Computed values

LAK on r2SCAN geometries predicts that an O atom (bonded to 1 In and 3 Zn; 2.77 Å from the defect) at an O vacancy holding one H (charge -1; as H on metal; the missing O was bonded to 1 In, 1 Ga and 1 Zn; nearest metals Zn at 1.8 Å, In at 2.4 Å, Ga at 2.8 Å, In at 2.9 Å and Zn at 3.0 Å) in low-density a-InGaZnO4 model with ρ = 5.53 g·cm⁻³ (remark: such values missed their lab check; a learned potential made the glass; metals trap two of the electrons, and in HSE06 such forms are almost never as stable as charge +1; includes a lasting rearrangement of the glass) has a C_Q(¹⁷O) of 1.63 MHz.
r²SCAN predicts that an O atom (neighbours Zn at 1.98 Å (which has 5 O), In at 2.02 Å (5 O), In at 2.15 Å (6 O); 3.02 Å from the defect) at an O vacancy (charge 0; the missing O was bonded to 2 In and 1 Ga; nearest metals Ga at 1.6 Å, In at 1.9 Å, In at 2.6 Å, Zn at 2.7 Å and Zn at 2.9 Å) in a-InGaZnO (In:Ga:Zn = 2:1:1) (remark: such values missed their lab check; a learned potential made the glass; the sign means little, as η is near 1) has a C_Q(¹⁷O) of -5.88 MHz and a quadrupolar asymmetry of 0.93.
HSE06 on r2SCAN geometries gives an O atom (bonded to 3 In and 1 Ga; 3.96 Å from the defect) at interstitial H (charge +1; as a hydroxyl; nearest metals Zn at 2.4 Å, In at 2.6 Å, Ga at 2.6 Å, In at 2.7 Å and In at 2.8 Å) in a-InGaZnO (In:Ga:Zn = 10:1:1) (remark: such values missed their lab check; a learned potential made the glass) a C_Q(¹⁷O) of 2.85 MHz.
r²SCAN predicts that an O atom (bonded to 3 In and 1 Ga at 1.84 to 2.36 Å) in a-InGaO (In:Ga = 1:1) (melt-quench model no. 2, without defects) (remark: such values missed their lab check; a learned potential made the glass) has a C_Q(¹⁷O) of 2.70 MHz and a quadrupolar asymmetry of 0.66.
r2SCAN with semicore states predicts that an O atom (bonded to 2 In and 1 Zn at 1.88 to 2.10 Å) in a-InGaZnO (In:Ga:Zn = 3:1:2) (melt-quench model no. 2, without defects) (remark: such values missed their lab check; a learned potential made the glass) has a C_Q(¹⁷O) of 4.95 MHz.
HSE06 on r2SCAN geometries gives an O atom (bonded to 3 Ga and 1 Zn; to 3 Ga without the defect; 3.72 Å from the defect) at interstitial H (charge -1; as a hydroxyl; nearest metals Zn at 2.2 Å, Ga at 2.5 Å, Ga at 2.7 Å, In at 2.8 Å and Ga at 3.0 Å) in amorphous In-Ga-Zn oxide (In:Ga:Zn = 1:3:2) (remark: such values missed their lab check; a learned potential made the glass; it may ionize in a larger cell; metals trap two of the electrons, and in HSE06 such forms are almost never as stable as charge +1; includes a lasting rearrangement of the glass) a C_Q(¹⁷O) of 3.95 MHz.
HSE06 on r2SCAN geometries gives an O atom (bonded to 1 Ga and 3 Zn at 1.84 to 2.35 Å) in amorphous In-Ga-Zn oxide (In:Ga:Zn = 1:3:6) (defect-free, quenched sample 2) (remark: such values missed their lab check; a learned potential made the glass; the sign means little, as η is near 1) a C_Q(¹⁷O) of -2.74 MHz.
LAK on r2SCAN geometries predicts that an O atom (bonded to 2 In and 2 Ga at 1.87 to 2.30 Å) in a-InGaZnO (In:Ga:Zn = 2:2:1) (melt-quench model no. 5, without defects) (remark: such values missed their lab check; a learned potential made the glass) has a C_Q(¹⁷O) of -1.70 MHz.
LAK on r2SCAN geometries gives an O atom (bonded to 3 In; 2.99 Å from the defect) at interstitial H (charge -1; as a hydroxyl; nearest metals In at 2.4 Å, In at 2.7 Å, In at 2.7 Å, In at 2.7 Å and In at 2.8 Å) in a-InZnO (In:Zn = 5:1) (remark: such values missed their lab check; a learned potential made the glass; it may ionize in a larger cell; metals trap two of the electrons, and in HSE06 such forms are almost never as stable as charge +1) a C_Q(¹⁷O) of 4.80 MHz.
r²SCAN gives an O atom (bonded to 1 In and 3 Zn; 2.44 Å from the defect) at interstitial H (charge -1; as H on metal; nearest metals Zn at 1.7 Å, In at 1.8 Å, Zn at 2.7 Å, Zn at 2.8 Å and Zn at 2.8 Å) in amorphous In-Zn oxide (In:Zn = 1:1) (remark: such values missed their lab check; a learned potential made the glass; usually not the lowest form at this charge) a C_Q(¹⁷O) of -3.22 MHz and a quadrupolar asymmetry of 0.69.
r²SCAN gives an O atom (bonded to 2 Ga and 2 Zn; 3.20 Å from the defect) at an O vacancy holding two H (charge +2; as one H on metal and a hydroxyl; the missing O was bonded to 2 Ga and 2 Zn; nearest metals Ga at 1.8 Å, Zn at 2.2 Å, Ga at 2.3 Å, Zn at 2.5 Å and Ga at 3.2 Å) in a-GaZnO (Ga:Zn = 5:1) (remark: such values missed their lab check; a learned potential made the glass) a C_Q(¹⁷O) of -2.77 MHz and a quadrupolar asymmetry of 0.18.
r²SCAN predicts that an O atom (bonded to 4 Zn; 3.19 Å from the defect) at an O vacancy (charge 0; the missing O was bonded to 1 In, 1 Ga and 1 Zn; nearest metals Ga at 1.5 Å, Zn at 1.7 Å, In at 2.4 Å, Zn at 3.2 Å and In at 3.7 Å) in a-InGaZnO (In:Ga:Zn = 5:1:6) (remark: such values missed their lab check; a learned potential made the glass; the sign means little, as η is near 1) has a C_Q(¹⁷O) of 2.56 MHz and a quadrupolar asymmetry of 0.99.
r²SCAN gives an O atom (bonded to 1 In, 1 Ga and 2 Zn; 3.92 Å from the defect) at interstitial H (charge -1; as a hydroxyl; nearest metals Ga at 2.4 Å, Zn at 2.4 Å, Zn at 2.6 Å, Zn at 2.7 Å and Zn at 2.9 Å) in a-InGaZnO (In:Ga:Zn = 2:1:2) (remark: such values missed their lab check; a learned potential made the glass; metals trap two of the electrons, and in HSE06 such forms are almost never as stable as charge +1; includes a lasting rearrangement of the glass) a C_Q(¹⁷O) of 2.04 MHz and a quadrupolar asymmetry of 0.13.
HSE06 on r2SCAN geometries predicts that an O atom (bonded to 3 Zn; 2.81 Å from the defect) at an O vacancy (charge +2; the missing O was bonded to 4 Zn; nearest metals Zn at 2.1 Å, Zn at 2.5 Å, Zn at 2.6 Å, Zn at 2.7 Å and Zn at 3.7 Å) in a-InZnO (In:Zn = 1:5) (remark: such values missed their lab check; a learned potential made the glass; includes a lasting rearrangement of the glass) has a C_Q(¹⁷O) of 2.60 MHz.
r²SCAN gives an O atom (bonded to 3 In and 1 Zn; 2.71 Å from the defect) at interstitial H (charge -1; as a hydroxyl; nearest metals Zn at 2.5 Å, In at 2.5 Å, In at 2.5 Å, In at 2.7 Å and Zn at 2.9 Å) in a-InGaZnO (In:Ga:Zn = 4:2:3) (remark: such values missed their lab check; a learned potential made the glass; it may ionize in a larger cell; metals trap two of the electrons, and in HSE06 such forms are almost never as stable as charge +1) a C_Q(¹⁷O) of 2.22 MHz and a quadrupolar asymmetry of 0.15.
r²SCAN predicts that an O atom (bonded to 3 In; 3.71 Å from the defect) at interstitial H (charge -1; as a hydroxyl; nearest metals In at 2.6 Å, In at 2.7 Å, In at 2.8 Å, In at 2.9 Å and In at 3.0 Å) in In2O3 with an amorphous structure (remark: such values missed their lab check; a learned potential made the glass; metals trap two of the electrons, and in HSE06 such forms are almost never as stable as charge +1; includes a lasting rearrangement of the glass) has a C_Q(¹⁷O) of -4.31 MHz and a quadrupolar asymmetry of 0.80.
LAK on r2SCAN geometries gives an O atom (bonded to 3 In; 3.10 Å from the defect) at an O vacancy holding two H (charge 0; as two H on metals; the missing O was bonded to 4 In; nearest metals In at 2.1 Å, In at 2.2 Å, In at 2.6 Å, In at 2.6 Å and In at 3.5 Å) in amorphous In-Ga oxide (In:Ga = 2:1) (remark: such values missed their lab check; a learned potential made the glass) a C_Q(¹⁷O) of 4.44 MHz.
LAK on r2SCAN geometries gives an O atom (neighbours Zn at 1.92 Å (which has 4 O), Zn at 1.97 Å (4 O), Zn at 2.03 Å (4 O), In at 2.22 Å (6 O); 2.7 Å from the defect) at an O vacancy holding two H (charge 0; as two H on metals; the missing O was bonded to 2 In and 2 Zn; nearest metals In at 2.1 Å, Zn at 2.2 Å, Zn at 2.3 Å, In at 2.3 Å and Zn at 3.3 Å) in amorphous In-Zn oxide (In:Zn = 2:1) (remark: such values missed their lab check; a learned potential made the glass) a C_Q(¹⁷O) of -2.68 MHz and a quadrupolar asymmetry of 0.31.
r²SCAN predicts that an O atom (bonded to 4 Zn at 1.82 to 2.18 Å) in a-GaZnO (Ga:Zn = 1:5) (melt-quench model no. 2, without defects) (remark: such values missed their lab check; a learned potential made the glass) has a C_Q(¹⁷O) of 3.50 MHz and a quadrupolar asymmetry of 0.29.
r²SCAN gives an O atom (bonded to 3 In; 3.14 Å from the defect) at interstitial H (charge +1; as a hydroxyl; nearest metals Zn at 2.4 Å, In at 2.6 Å, Ga at 2.7 Å, In at 3.1 Å and In at 3.1 Å) in a-InGaZnO (In:Ga:Zn = 3:1:1) (remark: such values missed their lab check; a learned potential made the glass) a C_Q(¹⁷O) of 3.92 MHz and a quadrupolar asymmetry of 0.43.
LAK on r2SCAN geometries gives an O atom (bonded to 3 In; 3.22 Å from the defect) at interstitial H (charge -1; as a hydroxyl; nearest metals In at 2.4 Å, In at 2.5 Å, In at 2.6 Å, Ga at 2.9 Å and In at 2.9 Å) in a-InGaO (In:Ga = 3:1) (remark: such values missed their lab check; a learned potential made the glass; it may ionize in a larger cell; metals trap two of the electrons, and in HSE06 such forms are almost never as stable as charge +1) a C_Q(¹⁷O) of 4.67 MHz.
LAK on r2SCAN geometries gives an O atom (bonded to 4 Zn; to 3 Zn without the defect; 3.79 Å from the defect) at interstitial H (charge +1; as a hydroxyl; nearest metals Zn at 2.4 Å, Zn at 2.5 Å, Zn at 2.6 Å, In at 2.7 Å and Zn at 2.8 Å) in a-InZnO (In:Zn = 1:3) (remark: such values missed their lab check; a learned potential made the glass; includes a lasting rearrangement of the glass) a C_Q(¹⁷O) of 4.09 MHz.
LAK on r2SCAN geometries gives an O atom (bonded to 3 Ga; to 1 In and 3 Ga without the defect; 2.65 Å from the defect) at an O vacancy (charge 0; the missing O was bonded to 1 In and 3 Ga; nearest metals In at 1.8 Å, Ga at 1.9 Å, Ga at 2.3 Å, Ga at 2.3 Å and Ga at 3.2 Å) in a-InGaO (In:Ga = 1:2) (remark: such values missed their lab check; a learned potential made the glass) a C_Q(¹⁷O) of 4.14 MHz.
HSE06 on r2SCAN geometries predicts that an O atom (bonded to 3 Ga; 3.75 Å from the defect) at interstitial H (charge -1; as a hydroxyl; nearest metals Ga at 2.3 Å, Ga at 2.4 Å, In at 2.6 Å, Ga at 2.8 Å and Ga at 3.0 Å) in a-InGaO (In:Ga = 1:5) (remark: such values missed their lab check; a learned potential made the glass; metals trap two of the electrons, and in HSE06 such forms are almost never as stable as charge +1) has a C_Q(¹⁷O) of 5.77 MHz.
r²SCAN predicts that an O atom (bonded to 2 In and 2 Zn; 3.38 Å from the defect) at an O vacancy (charge 0; the missing O was bonded to 2 In and 2 Zn; nearest metals Zn at 1.6 Å, In at 1.7 Å, In at 2.4 Å, Zn at 2.4 Å and Zn at 3.7 Å) in amorphous In-Ga-Zn oxide (In:Ga:Zn = 2:1:3) (remark: such values missed their lab check; a learned potential made the glass) has a C_Q(¹⁷O) of -1.05 MHz and a quadrupolar asymmetry of 0.63.
r²SCAN predicts that an O atom (bonded to 1 In and 3 Zn; 3.04 Å from the defect) at an O vacancy holding two H (charge +2; as one H on metal and a hydroxyl; the missing O was bonded to 2 In and 2 Zn; nearest metals Zn at 1.8 Å, In at 2.1 Å, In at 2.4 Å, Zn at 3.0 Å and Ga at 3.4 Å) in amorphous In-Ga-Zn oxide (In:Ga:Zn = 1:1:2) (remark: such values missed their lab check; a learned potential made the glass; the sign means little, as η is near 1) has a C_Q(¹⁷O) of 1.35 MHz and a quadrupolar asymmetry of 0.95.
r²SCAN gives an O atom (bonded to 1 Ga and 2 Zn; 3.14 Å from the defect) at an O vacancy holding one H (charge -1; as H on metal; the missing O was bonded to 2 Ga and 2 Zn; nearest metals Ga at 1.3 Å, Zn at 1.8 Å, Zn at 2.1 Å, Zn at 3.2 Å and Zn at 3.4 Å) in a-GaZnO (Ga:Zn = 1:1) (remark: such values missed their lab check; a learned potential made the glass; metals trap two of the electrons, and in HSE06 such forms are almost never as stable as charge +1) a C_Q(¹⁷O) of 4.87 MHz and a quadrupolar asymmetry of 0.59.